Simulation summary

ordered Mg0.5Cd0.25Zn0.25Te0.25Se0.75 [Pmm2, orthorhombic] by LDA (remark: doubtful) => orientationally averaged effective hole mass (harmonic average) 0.330 m0
Ga3BP4 [Cm, monoclinic] by r²SCAN => orientationally averaged effective hole mass (harmonic average) 0.298 m0, Voigt–Reuss–Hill shear modulus 68.13 GPa, VRH Young's modulus 166.2 GPa, maximum zone-centre phonon frequency ω_max of the modelled cell 611.1 cm-1, excess enthalpy over a mechanical mixture of P63mc BP and P63mc GaP 170.0 meV atom⁻¹, νH 0.220
GaAl3As3Sb [Pmm2] by mBJ => orientationally averaged effective hole mass (harmonic average) 0.266 m0
ordered AlP0.2As0.2Sb0.6 [R3m, rhombohedral] by SCAN+rVV10 => orientationally averaged effective hole mass (harmonic average) 0.235 m0
CaLaZnTaO6 [Cm] by PBEsol+U (remark: doubtful) => orientationally averaged effective hole mass (harmonic average) 0.878 m0
AgHgAsO4 [I-4] by mBJ => orientationally averaged effective hole mass (harmonic average) 3.333 m0
InLuS2 [P63/mmc, hexagonal] by r²SCAN => orientationally averaged effective hole mass (harmonic average) 0.309 m0
SnRb2Cl2Br4 [C2/m, monoclinic] by LDA (remark: doubtful) => orientationally averaged effective hole mass (harmonic average) 1.120 m0
Cs2MgPbSe4 [I-42m] by LDA+SOC => orientationally averaged effective hole mass (harmonic average) 0.439 m0
Li3NaCs2F6 [C2, monoclinic] by r2SCAN+D3(BJ)-ATM (remark: doubtful) => orientationally averaged effective hole mass (harmonic average) 1.739 m0
Cs2CdGeS4 [I-4] by r²SCAN => orientationally averaged effective hole mass (harmonic average) 1.749 m0
MgBa3O4 [Pm-3m, cubic] by LDA => orientationally averaged effective hole mass (harmonic average) 0.783 m0, Voigt–Reuss–Hill shear modulus 45.41 GPa, VRH Young's modulus 117.0 GPa, maximum zone-centre phonon frequency ω_max of the modelled cell 301.3 cm-1, νH 0.288, aggregate compressional wave velocity VP 5.207 km s⁻¹
SbInS3 [R3c] by r²SCAN => orientationally averaged effective hole mass (harmonic average) 0.766 m0, second-order elastic constant C11 56.02 GPa, second-order elastic constant C12 37.83 GPa, second-order elastic constant C13 12.44 GPa, second-order elastic constant C33 41.69 GPa
KLiMgTe2 [P3m1] by vdW-DF3-opt2 => orientationally averaged effective hole mass (harmonic average) 0.635 m0, Voigt–Reuss–Hill shear modulus 14.62 GPa, VRH Young's modulus 36.53 GPa, second-order elastic constant C11 47.33 GPa, second-order elastic constant C12 17.52 GPa
Be7HgS5Se3 [P3m1, trigonal] by r2SCAN+SOC => orientationally averaged effective hole mass (harmonic average) 0.816 m0
LiNaSe [F-43m, cubic] by LDA => orientationally averaged effective hole mass (harmonic average) 0.662 m0